Relaxed structures from a DFT study of a Ge vacancy near the interface of SiO2 on Si0.5Ge0.5(001) strained to Si

They can include metastable forms and reference structures, such as a clean host or a free molecule. Learned potentials proposed many of the starting structures, and made any amorphous part.

A periodic cell (Ge43H6O69Si89, charge +1, net moment 1 μB), relaxed in r2SCAN:
207
Lattice="10.8886 0 0 0 10.8886 0 0.5626 0.159 30.5215" pbc="T T T"
O 2.851 8.165 0.145
O 8.371 2.665 0.266
Si 4.391 4.149 0.624
Si 1.685 7.084 0.589
Si 3.925 9.328 0.621
Si 1.301 1.243 0.702
Si 9.131 9.104 0.734
Si 7.274 1.54 0.768
Si 9.44 3.781 0.844
Si 7.489 7.346 0.757
Si 2.795 5.395 1.877
Ge 5.609 8.228 1.944
Si 8.296 5.493 2.003
Ge 0.124 8.228 1.967
Si 2.792 10.876 2.007
Ge 5.703 2.794 2.052
Si 8.274 10.815 2.124
Ge 0.097 2.63 2.186
Ge 4.197 6.763 3.311
Ge 4.202 1.385 3.362
Si 1.524 4.082 3.398
Ge 9.7 6.788 3.431
Si 1.476 9.546 3.431
Si 7.003 4.151 3.475
Si 6.869 9.547 3.485
Ge 9.612 1.261 3.564
Si 2.874 2.762 4.803
Ge 5.541 5.428 4.847
Si 2.862 8.169 4.758
Si 8.291 8.183 4.808
Si 8.305 2.755 4.87
Ge 0.158 5.391 4.86
Ge 0.134 10.799 4.945
Ge 5.519 10.892 4.877
Ge 1.537 1.376 6.233
Ge 1.552 6.807 6.225
Ge 6.961 6.811 6.234
Si 4.145 9.505 6.226
Ge 6.947 1.383 6.26
Si 4.175 4.08 6.253
Si 9.651 4.061 6.263
Si 9.597 9.476 6.283
Si 8.287 5.395 7.641
Si 2.831 10.848 7.647
Ge 0.144 2.734 7.682
Ge 5.566 2.761 7.678
Si 2.845 5.418 7.673
Ge 5.559 8.199 7.65
Ge 11.021 8.156 7.665
Si 8.273 10.852 7.668
Ge 4.173 1.341 9.043
Ge 9.622 1.341 9.077
Si 1.52 4.069 9.081
Si 6.963 4.085 9.075
Ge 4.182 6.808 9.081
Ge 9.632 6.751 9.053
Si 1.493 9.527 9.055
Si 6.935 9.525 9.07
Si 8.282 8.146 10.43
Si 2.877 2.735 10.473
Si 8.277 2.73 10.492
Ge 5.581 5.411 10.497
Ge 11 5.366 10.501
Si 2.833 8.221 10.481
Ge 11.008 10.835 10.503
Ge 5.541 10.857 10.484
Si 9.579 9.471 11.838
Ge 1.551 1.344 11.877
Ge 6.914 1.359 11.899
Si 9.599 4.048 11.917
Si 4.203 4.063 11.891
Ge 1.525 6.78 11.852
Ge 6.957 6.823 11.906
Si 4.153 9.561 11.907
Ge 10.953 8.117 13.237
Si 8.209 10.764 13.236
Ge 11.029 2.7 13.276
Si 8.232 5.369 13.335
Si 2.935 5.472 13.27
Ge 5.522 8.201 13.296
Ge 5.559 2.754 13.374
Si 2.877 10.914 13.382
Ge 9.633 1.184 14.545
Si 1.559 4.113 14.567
Si 1.49 9.418 14.581
Ge 9.533 6.805 14.716
Si 6.869 9.521 14.739
Si 6.947 4.069 14.827
Ge 4.435 6.632 14.772
Ge 4.182 1.439 14.893
Si 2.951 8.132 15.93
Si 10.966 10.663 15.92
Si 8.368 2.575 15.99
Ge 11.003 5.326 16
Si 3.049 3.194 16.154
Si 8.111 8.094 16.151
Ge 5.604 10.909 16.274
O 4.038 4.448 16.489
Si 5.627 4.994 16.614
O 1.086 0.84 16.661
Si 1.477 6.831 17.116
Si 10.062 3.569 17.252
Si 3.988 9.563 17.429
Si 9.407 9.618 17.367
Si 7.375 1.11 17.536
O 2.347 2.798 17.601
Si 0.887 2.056 17.718
O 6.013 3.923 17.839
Ge 6.789 6.887 17.802
O 8.451 10.828 17.916
H 3.02 10.458 18.123
H 9.643 4.029 18.584
O 1.105 7.188 18.639
O 10.028 8.916 18.71
Si 5.363 8.448 18.912
O 7.089 1.883 18.951
O 0.486 1.347 19.11
Si 6.582 3.404 19.243
O 9.637 6.406 19.539
Si 10.668 7.65 19.488
O 6.041 9.739 19.697
O 7.766 4.405 19.751
Si 8.057 6.014 19.759
O 4.703 7.499 20.08
O 5.457 3.353 20.392
Si 10.939 1.27 20.665
O 9.337 1.12 20.927
O 11.189 8.139 20.927
O 4.761 0.87 20.997
Si 5.671 10.434 21.127
O 0.536 2.65 21.317
O 7.746 6.512 21.283
O 0.735 10.804 21.261
Si 4.669 2.425 21.457
O 3.134 2.879 21.47
Si 4.527 7.745 21.679
O 7.051 10.862 21.828
O 1.595 4.994 21.913
Si 10.987 9.442 21.877
O 3.015 7.321 22.049
O 4.844 9.313 21.974
O 9.382 9.643 22.034
Si 8.619 0.186 22.056
Si 1.732 3.369 22.116
O 5.522 6.822 22.548
Si 7.017 6.237 22.71
Si 2.326 6.096 22.847
O 5.336 2.611 22.922
O 7.003 4.654 23.071
O 0.79 9.173 23.3
O 8.823 0.845 23.512
O 1.534 2.894 23.641
O 3.486 5.258 23.602
Si 6.236 3.505 23.927
O 7.71 7.033 23.933
O 1.34 6.694 23.972
H 2.002 3.323 24.364
Si 0.679 8.078 24.48
O 7.232 2.525 24.735
O 10.04 7.77 24.81
Si 8.125 1.19 24.92
O 5.33 4.234 25.06
Si 3.966 5.087 25.126
Si 8.603 7.249 25.261
O 7.212 10.813 25.412
O 2.773 4.223 25.819
O 4.162 6.528 25.818
O 1.397 8.646 25.791
O 9.322 1.489 25.966
O 8.728 5.829 26.049
O 7.992 8.392 26.24
O 5.466 8.838 26.195
Si 6.902 9.577 26.422
H 2.879 10.604 26.42
O 0.784 2.687 26.65
Si 4.598 7.652 26.901
Si 2.188 9.429 26.958
Si 10.173 2.235 27.109
Si 2.055 3.568 27.109
O 9.392 3.611 27.497
Si 8.993 5.187 27.511
O 3.287 8.361 27.541
O 3.143 2.625 27.839
O 5.3 4.19 27.91
O 6.917 10.199 27.925
O 5.471 6.867 28.03
O 1.643 4.771 28.097
O 1.137 9.925 28.093
O 10.204 6.038 28.209
O 10.357 1.154 28.316
O 5.414 1.486 28.255
O 7.635 5.337 28.371
Si 4.591 2.851 28.511
Si 6.049 5.467 28.604
Si 6.165 0.253 28.996
Si 0.601 5.532 29.061
Si 11.03 10.759 29.057
O 9.916 9.746 29.683
O 1.419 6.725 29.788
O 5.091 10.239 29.82
H 7.75 7.272 29.85
O 7.251 0.913 29.991
O 4.436 3.149 30.101
O 10.927 4.474 30.14
H 2.457 2.307 30.243
O 5.76 5.4 30.21
O 0.928 0.361 30.381

A periodic cell (Ge43H6O69Si89), relaxed in r2SCAN:
207
Lattice="10.8886 0 0 0 10.8886 0 0.5626 0.159 30.5215" pbc="T T T"
O 2.856 8.148 0.141
O 8.375 2.651 0.267
Si 4.39 4.144 0.628
Si 1.686 7.073 0.599
Si 3.928 9.311 0.627
Si 1.296 1.24 0.715
Si 9.131 9.094 0.744
Si 7.274 1.529 0.774
Si 7.488 7.338 0.766
Si 9.436 3.769 0.86
Si 2.792 5.382 1.88
Si 8.291 5.481 2.008
Ge 0.125 8.217 1.971
Ge 5.607 8.215 1.954
Si 2.786 10.86 2.004
Ge 5.703 2.785 2.05
Si 8.268 10.805 2.128
Ge 0.091 2.619 2.203
Ge 4.191 6.747 3.325
Ge 4.198 1.372 3.36
Si 1.524 4.072 3.412
Ge 9.695 6.777 3.436
Si 1.474 9.534 3.443
Si 6.999 4.139 3.487
Si 6.866 9.537 3.496
Ge 9.605 1.244 3.581
Si 2.876 2.745 4.804
Si 2.855 8.153 4.762
Si 8.288 8.172 4.811
Si 8.3 2.743 4.875
Ge 0.15 5.381 4.862
Ge 5.533 5.406 4.855
Ge 5.51 10.881 4.878
Ge 0.13 10.785 4.952
Ge 1.536 1.367 6.241
Ge 1.54 6.796 6.236
Ge 6.956 6.798 6.237
Si 4.136 9.492 6.231
Ge 6.939 1.37 6.267
Si 4.175 4.051 6.272
Si 9.645 4.051 6.273
Si 9.593 9.458 6.297
Si 8.281 5.388 7.642
Ge 5.551 8.184 7.644
Si 2.822 10.834 7.647
Ge 0.141 2.725 7.681
Ge 5.572 2.739 7.702
Si 2.826 5.388 7.663
Ge 11.008 8.141 7.68
Si 8.263 10.838 7.666
Ge 4.167 1.313 9.061
Ge 9.614 1.33 9.075
Si 1.507 4.057 9.099
Si 6.978 4.075 9.095
Ge 9.618 6.734 9.077
Ge 4.17 6.776 9.058
Si 1.485 9.52 9.066
Si 6.93 9.503 9.072
Si 8.262 8.134 10.448
Si 2.815 8.171 10.45
Si 2.87 2.718 10.476
Si 8.315 2.735 10.511
Ge 10.98 5.345 10.521
Ge 5.568 5.401 10.478
Ge 5.532 10.816 10.496
Ge 10.991 10.834 10.5
Si 9.569 9.47 11.843
Ge 1.53 1.349 11.882
Ge 6.934 1.331 11.873
Si 4.19 4.068 11.883
Ge 1.505 6.768 11.862
Ge 6.937 6.782 11.912
Si 4.173 9.445 11.889
Si 9.635 4.024 11.999
Ge 10.92 8.11 13.236
Ge 5.585 2.776 13.346
Si 2.925 5.468 13.27
Si 2.805 10.786 13.286
Si 8.228 10.784 13.254
Ge 11.121 2.722 13.395
Si 8.188 5.339 13.354
Ge 5.513 8.121 13.358
Ge 4.333 1.165 14.594
Ge 9.651 1.202 14.591
Si 1.457 9.389 14.61
Si 1.689 4.155 14.723
Ge 9.484 6.791 14.687
Si 6.864 9.526 14.721
Si 6.912 4.046 14.897
Ge 4.355 6.594 14.861
Si 8.411 2.609 16.036
Ge 10.979 5.44 15.997
Si 2.831 8.091 15.958
Si 11.022 10.719 15.96
Si 8.123 8.12 16.176
Ge 5.561 10.913 16.334
O 1.211 0.894 16.621
Si 5.474 4.918 16.608
Si 3.136 4.059 16.781
Si 10.174 3.599 17.236
Si 1.653 6.603 17.317
Si 3.936 9.508 17.417
Si 9.443 9.654 17.396
Si 7.388 1.14 17.538
Si 1.053 2.103 17.699
O 2.536 2.813 17.719
O 2.679 5.382 17.676
Ge 6.766 6.851 17.767
O 5.84 3.919 17.929
O 8.433 10.836 17.921
H 3.023 10.416 18.167
H 9.776 4.008 18.596
O 1.111 7.207 18.722
O 10.018 8.955 18.757
Si 5.353 8.423 18.885
O 7.05 1.883 18.956
O 0.561 1.355 19.063
Si 6.552 3.404 19.268
O 9.616 6.432 19.531
Si 10.668 7.666 19.5
O 7.775 4.396 19.686
Si 8.047 6.011 19.723
O 6.008 9.743 19.657
O 4.723 7.486 20.083
O 5.514 3.349 20.496
Si 10.979 1.277 20.608
O 9.371 1.137 20.875
O 4.746 0.864 21.019
O 11.141 8.141 20.97
Si 5.676 10.434 21.095
O 0.75 10.808 21.233
O 0.561 2.656 21.277
O 7.723 6.464 21.266
Si 4.677 2.41 21.508
O 3.151 2.889 21.509
Si 4.548 7.741 21.676
O 7.069 10.89 21.753
O 1.6 5.01 21.892
Si 10.986 9.468 21.883
Si 8.627 0.24 22.017
O 4.89 9.305 21.972
Si 1.731 3.386 22.103
O 3.029 7.341 22.053
O 9.391 9.703 22.074
O 5.521 6.807 22.56
Si 7.013 6.207 22.7
Si 2.324 6.113 22.83
O 5.322 2.568 22.99
O 6.988 4.628 23.084
O 0.798 9.213 23.31
O 8.772 0.943 23.463
O 1.487 2.927 23.629
O 3.468 5.266 23.604
O 1.329 6.713 23.947
O 7.725 7.005 23.916
Si 6.219 3.499 23.964
H 1.96 3.349 24.353
Si 0.679 8.097 24.469
O 7.21 2.541 24.807
O 10.038 7.789 24.798
Si 8.119 1.206 24.91
O 5.311 4.256 25.075
Si 3.944 5.102 25.127
Si 8.609 7.242 25.245
O 7.234 10.803 25.388
O 2.754 4.235 25.822
O 4.137 6.545 25.816
O 1.397 8.636 25.794
O 9.339 1.48 25.939
O 8.75 5.827 26.041
O 7.983 8.379 26.224
O 5.465 8.843 26.191
Si 6.907 9.576 26.408
H 2.863 10.61 26.413
O 0.784 2.679 26.654
Si 4.594 7.66 26.9
Si 2.181 9.431 26.958
Si 10.17 2.225 27.099
Si 2.054 3.563 27.114
O 9.384 3.601 27.481
Si 8.996 5.18 27.505
O 3.29 8.377 27.545
O 3.15 2.618 27.828
O 5.305 4.179 27.908
O 6.923 10.204 27.909
O 5.466 6.859 28.02
O 1.643 4.755 28.114
O 1.128 9.925 28.092
O 10.208 6.02 28.212
O 10.34 1.14 28.303
O 5.41 1.473 28.261
O 7.633 5.337 28.355
Si 4.593 2.842 28.512
Si 6.047 5.461 28.6
Si 6.17 0.241 28.999
Si 0.6 5.519 29.076
Si 11.02 10.756 29.06
O 9.913 9.74 29.689
O 1.417 6.716 29.794
O 5.106 10.215 29.82
H 7.745 7.269 29.859
O 7.258 0.905 29.987
O 4.434 3.146 30.098
O 10.923 4.464 30.152
O 5.758 5.393 30.203
H 2.456 2.311 30.263
O 0.921 0.374 30.373

A periodic cell (Ge43H6O69Si89), relaxed in r2SCAN:
207
Lattice="10.8886 0 0 0 10.8886 0 0.5626 0.159 30.5215" pbc="T T T"
O 2.87 8.16 0.13
O 8.388 2.663 0.255
Si 4.405 4.152 0.625
Si 1.698 7.086 0.585
Si 3.943 9.322 0.615
Si 1.316 1.245 0.703
Si 9.144 9.102 0.737
Si 7.288 1.539 0.76
Si 9.453 3.78 0.844
Si 7.507 7.345 0.756
Si 2.805 5.394 1.865
Ge 5.625 8.225 1.938
Ge 5.724 2.796 2.041
Si 8.315 5.492 1.997
Ge 0.142 8.229 1.959
Si 2.811 10.874 1.993
Si 8.284 10.815 2.114
Ge 0.111 2.632 2.182
Ge 4.211 6.756 3.305
Ge 4.221 1.384 3.352
Si 1.542 4.082 3.395
Ge 9.719 6.787 3.426
Si 1.496 9.546 3.424
Si 7.024 4.149 3.469
Si 6.884 9.546 3.481
Ge 9.626 1.256 3.558
Si 2.879 8.167 4.74
Si 2.895 2.76 4.789
Ge 5.558 5.418 4.83
Si 8.309 8.182 4.795
Si 8.324 2.753 4.854
Ge 0.178 5.392 4.851
Ge 0.15 10.797 4.928
Ge 5.534 10.891 4.865
Ge 1.557 1.373 6.218
Ge 6.967 1.383 6.248
Si 4.202 4.069 6.247
Ge 1.575 6.81 6.217
Ge 6.975 6.806 6.217
Si 4.16 9.5 6.213
Si 9.669 4.058 6.251
Si 9.618 9.473 6.273
Si 2.877 5.419 7.649
Si 8.305 5.394 7.617
Ge 5.577 8.194 7.626
Si 2.843 10.841 7.624
Si 8.293 10.853 7.647
Ge 0.165 2.732 7.657
Ge 5.588 2.747 7.673
Ge 0.151 8.158 7.652
Ge 4.189 1.315 9.031
Si 1.55 4.068 9.044
Ge 9.646 6.751 9.034
Si 1.515 9.526 9.049
Si 6.955 9.518 9.043
Ge 9.65 1.335 9.06
Si 6.993 4.079 9.06
Ge 4.21 6.806 9.073
Si 2.887 2.726 10.432
Si 8.3 8.157 10.406
Si 8.318 2.732 10.477
Ge 5.621 5.41 10.477
Ge 11.034 5.369 10.453
Si 2.853 8.215 10.469
Ge 5.552 10.819 10.465
Ge 11.029 10.834 10.494
Ge 6.949 1.33 11.843
Si 4.22 4.053 11.835
Ge 1.525 6.787 11.835
Si 9.602 9.466 11.83
Ge 1.576 1.347 11.86
Si 9.68 4.039 11.887
Ge 7.009 6.811 11.889
Si 4.179 9.517 11.926
Si 2.921 5.428 13.21
Ge 10.949 8.107 13.245
Si 8.22 10.76 13.225
Ge 5.567 2.727 13.301
Ge 11.093 2.727 13.294
Si 8.36 5.416 13.307
Ge 5.549 8.127 13.324
Si 2.896 10.917 13.357
Ge 9.622 1.241 14.512
Si 1.496 9.443 14.54
Si 7.041 4.032 14.602
Si 1.63 4.121 14.625
Si 6.895 9.488 14.726
Ge 4.362 6.56 14.76
Ge 9.621 6.78 14.82
Ge 4.199 1.458 14.864
Si 2.873 8.139 15.936
Si 10.937 10.679 15.91
Si 8.372 2.68 16.017
Ge 0.301 5.413 16.096
Si 3.21 3.26 16.18
Si 8.08 8.06 16.181
Ge 5.614 10.897 16.202
O 1.085 0.827 16.642
Si 10.145 3.626 17.228
Si 4.607 5.099 17.174
Si 1.911 6.608 17.412
Si 3.988 9.586 17.37
Si 9.359 9.645 17.37
Si 7.321 1.147 17.46
O 2.416 2.769 17.581
Si 0.938 2.066 17.682
Ge 6.622 6.884 17.781
O 3.255 5.776 17.89
O 8.418 10.893 17.907
H 3.017 10.52 18.006
O 5.341 4.064 18.223
H 9.731 4.005 18.592
O 1.133 7.154 18.735
O 10.057 8.963 18.683
O 6.863 1.978 18.792
Si 5.336 8.525 18.92
O 0.52 1.374 19.087
Si 6.383 3.449 19.292
O 9.553 6.452 19.422
Si 10.653 7.65 19.438
O 7.66 4.428 19.526
Si 7.978 6.036 19.658
O 5.971 9.829 19.727
O 4.682 7.574 20.096
Si 10.952 1.28 20.63
O 5.616 3.282 20.689
O 9.343 1.16 20.902
O 11.067 8.126 20.928
O 4.676 0.85 21.165
O 7.74 6.392 21.245
Si 5.65 10.452 21.193
O 0.709 10.791 21.22
O 0.562 2.643 21.314
O 3.155 2.931 21.542
Si 4.66 2.4 21.637
Si 4.547 7.743 21.7
O 7.043 10.948 21.823
O 1.58 5.013 21.93
Si 10.939 9.447 21.856
Si 8.612 0.263 22.052
Si 1.721 3.389 22.137
O 3.03 7.337 22.083
O 4.92 9.285 22.065
O 9.35 9.71 22.075
O 5.529 6.76 22.522
Si 7.022 6.166 22.679
Si 2.325 6.109 22.86
O 5.25 2.564 23.14
O 6.99 4.593 23.095
O 0.773 9.179 23.269
O 8.795 0.96 23.497
O 3.476 5.26 23.622
O 1.488 2.922 23.662
O 7.738 6.983 23.884
Si 6.221 3.508 24.027
O 1.337 6.71 23.983
H 1.98 3.334 24.379
Si 0.673 8.102 24.464
O 10.033 7.795 24.804
Si 8.129 1.213 24.94
O 7.222 2.551 24.859
O 5.353 4.327 25.127
Si 3.953 5.119 25.147
Si 8.602 7.234 25.224
O 7.238 10.803 25.389
O 2.78 4.223 25.832
O 4.102 6.572 25.824
O 1.395 8.686 25.768
O 9.346 1.472 25.976
O 8.751 5.822 26.025
O 7.957 8.362 26.201
O 5.449 8.862 26.197
Si 6.902 9.575 26.403
H 2.873 10.638 26.411
O 0.789 2.69 26.668
Si 4.576 7.68 26.906
Si 2.178 9.463 26.945
Si 10.176 2.239 27.121
Si 2.063 3.57 27.123
O 9.385 3.614 27.489
Si 8.996 5.194 27.496
O 3.272 8.402 27.546
O 3.151 2.623 27.848
O 5.303 4.189 27.913
O 6.936 10.204 27.904
O 5.45 6.872 28.02
O 1.654 4.779 28.103
O 1.121 9.955 28.074
O 5.422 1.482 28.25
O 10.21 6.036 28.199
O 10.351 1.173 28.339
O 7.629 5.361 28.34
Si 4.602 2.847 28.516
Si 6.045 5.476 28.594
Si 6.183 0.249 28.987
Si 0.605 5.538 29.062
Si 11.027 10.771 29.065
O 9.921 9.748 29.682
O 1.421 6.735 29.782
H 7.769 7.273 29.847
O 5.117 10.226 29.808
O 7.271 0.916 29.974
O 4.455 3.144 30.104
O 10.934 4.476 30.133
H 2.463 2.305 30.235
O 5.767 5.405 30.199
O 0.94 0.36 30.382

A periodic cell (Ge43H6O69Si89, charge -1, net moment 1 μB), relaxed in r2SCAN:
207
Lattice="10.8886 0 0 0 10.8886 0 0.5626 0.159 30.5215" pbc="T T T"
O 2.861 8.107 0.145
O 8.38 2.612 0.264
Si 4.372 4.128 0.642
Si 1.69 7.038 0.616
Si 3.925 9.274 0.644
Si 1.298 1.19 0.722
Si 9.125 9.063 0.738
Si 7.268 1.503 0.78
Si 7.491 7.3 0.766
Si 9.447 3.728 0.857
Si 2.787 5.351 1.905
Ge 5.692 2.751 2.045
Si 8.297 5.438 2.002
Ge 0.119 8.182 1.97
Ge 5.611 8.171 1.959
Si 2.78 10.81 2.021
Si 8.262 10.766 2.126
Ge 0.097 2.577 2.202
Ge 4.203 6.702 3.341
Ge 4.202 1.323 3.364
Si 1.527 4.022 3.425
Ge 9.7 6.73 3.436
Si 7.004 4.09 3.481
Si 1.473 9.481 3.455
Si 6.872 9.489 3.502
Ge 9.612 1.193 3.577
Si 2.881 2.689 4.809
Si 2.859 8.102 4.77
Si 8.294 8.118 4.814
Si 8.301 2.687 4.868
Ge 0.15 5.332 4.869
Ge 5.543 5.345 4.863
Ge 5.514 10.829 4.883
Ge 0.13 10.732 4.96
Ge 1.549 1.303 6.246
Ge 1.551 6.738 6.242
Ge 6.97 6.733 6.239
Si 4.145 9.433 6.237
Ge 6.95 1.312 6.27
Si 4.183 3.984 6.28
Si 9.648 3.987 6.27
Si 9.601 9.397 6.306
Si 8.291 5.317 7.647
Ge 5.559 8.11 7.638
Ge 0.147 2.66 7.673
Ge 5.575 2.664 7.71
Si 2.835 5.323 7.666
Ge 11.024 8.081 7.689
Si 2.833 10.768 7.657
Si 8.27 10.774 7.671
Ge 4.183 1.227 9.081
Ge 9.63 1.266 9.072
Si 1.515 3.984 9.094
Si 6.977 4.008 9.096
Ge 4.173 6.711 9.062
Ge 9.644 6.655 9.078
Si 6.936 9.421 9.063
Si 1.501 9.453 9.085
Si 8.285 8.058 10.43
Si 2.871 2.646 10.47
Si 8.315 2.656 10.495
Ge 5.558 5.325 10.481
Ge 11.004 5.27 10.535
Si 2.839 8.104 10.472
Ge 5.539 10.692 10.499
Ge 11.012 10.779 10.508
Ge 6.944 1.236 11.826
Si 9.6 9.38 11.829
Ge 1.583 1.253 11.901
Si 4.215 3.955 11.889
Ge 1.542 6.687 11.889
Ge 6.954 6.708 11.887
Si 9.632 3.947 11.988
Si 4.154 9.37 11.95
Ge 10.949 8.041 13.247
Si 8.232 10.687 13.197
Ge 5.492 2.497 13.271
Si 2.939 5.34 13.297
Si 8.179 5.269 13.333
Ge 11.132 2.645 13.355
Ge 5.564 8.037 13.367
Si 2.912 10.784 13.356
Ge 9.671 1.103 14.513
Si 1.5 9.345 14.594
Si 6.869 3.829 14.697
Si 1.562 4.137 14.738
Ge 9.45 6.757 14.679
Si 6.832 9.535 14.72
Ge 3.928 1.506 14.87
Ge 4.349 6.537 14.887
Si 8.409 2.523 15.907
Si 11.02 10.66 15.939
Ge 10.919 5.452 16.009
Si 2.855 8.048 16
Si 8.178 8.204 16.085
Si 5.207 4.549 16.239
Ge 5.513 10.964 16.156
O 1.157 0.848 16.642
Si 2.951 3.896 16.665
Si 10.091 3.57 17.164
Si 1.672 6.534 17.312
Si 7.315 1.134 17.415
Si 3.997 9.541 17.363
Si 9.425 9.709 17.388
O 2.677 5.274 17.601
Si 0.946 2.069 17.684
O 2.432 2.754 17.76
O 5.843 4.426 17.782
Ge 7.05 7.252 17.947
O 8.4 10.885 17.941
H 3.029 10.41 18.092
H 9.609 3.921 18.517
O 6.905 2.116 18.683
O 1.176 7.183 18.729
O 10.032 8.934 18.706
Si 5.411 8.605 18.917
O 0.43 1.359 19.059
Si 6.462 3.636 19.06
Si 10.735 7.691 19.479
O 7.696 4.543 19.629
O 9.727 6.421 19.616
O 5.976 9.958 19.695
Si 8.129 6.116 19.765
O 4.84 7.629 20.126
O 5.381 3.505 20.258
Si 10.901 1.389 20.61
O 9.298 1.281 20.921
O 11.194 8.258 20.927
O 4.685 1.026 20.992
Si 5.62 10.61 21.127
O 0.522 2.798 21.194
O 7.798 6.539 21.313
O 0.671 10.944 21.288
Si 4.638 2.6 21.37
O 3.11 3.06 21.451
Si 4.609 7.88 21.706
O 6.996 0.188 21.822
Si 10.915 9.558 21.841
O 1.573 5.155 21.873
O 9.3 9.755 21.933
Si 8.578 0.317 22.018
Si 1.682 3.524 22.037
O 4.86 9.463 22.008
O 3.094 7.433 22.054
O 5.605 6.988 22.623
Si 7.082 6.339 22.744
O 5.35 2.783 22.819
Si 2.343 6.224 22.812
O 7.032 4.769 23.157
O 0.642 9.302 23.305
O 8.815 0.89 23.512
O 1.422 3.036 23.553
O 3.462 5.34 23.586
Si 6.222 3.584 23.909
O 1.361 6.844 23.928
O 7.859 7.122 23.931
H 1.908 3.422 24.288
Si 0.706 8.21 24.482
O 7.173 2.544 24.703
Si 8.081 1.218 24.904
O 5.279 4.256 25.049
O 10.138 7.831 25.018
Si 3.92 5.114 25.108
Si 8.664 7.302 25.317
O 7.175 10.831 25.395
O 1.551 8.835 25.691
O 2.721 4.235 25.777
O 4.115 6.534 25.841
O 9.261 1.516 25.972
O 8.734 5.865 26.083
O 5.453 8.828 26.189
O 7.987 8.432 26.265
Si 6.876 9.598 26.418
O 0.757 2.667 26.626
H 2.977 10.704 26.61
Si 4.583 7.653 26.914
Si 2.236 9.498 26.99
Si 10.146 2.232 27.109
Si 2.022 3.567 27.076
O 9.392 3.622 27.501
Si 8.983 5.195 27.538
O 3.283 8.375 27.563
O 3.122 2.637 27.803
O 5.284 4.179 27.907
O 6.878 10.219 27.915
O 5.46 6.857 28.031
O 1.597 4.766 28.059
O 1.099 9.912 28.072
O 10.333 1.136 28.3
O 5.362 1.472 28.28
O 10.18 6.035 28.267
O 7.61 5.317 28.373
Si 4.556 2.85 28.513
Si 6.026 5.454 28.615
Si 6.132 0.244 29.017
Si 0.59 5.498 29.084
Si 11.001 10.741 29.057
O 9.895 9.722 29.679
O 1.433 6.672 29.804
O 5.083 10.203 29.837
H 7.743 7.239 29.858
O 7.237 0.902 29.984
O 4.388 3.16 30.092
O 10.936 4.41 30.138
O 5.736 5.382 30.214
H 2.475 2.237 30.26
O 0.91 0.341 30.367
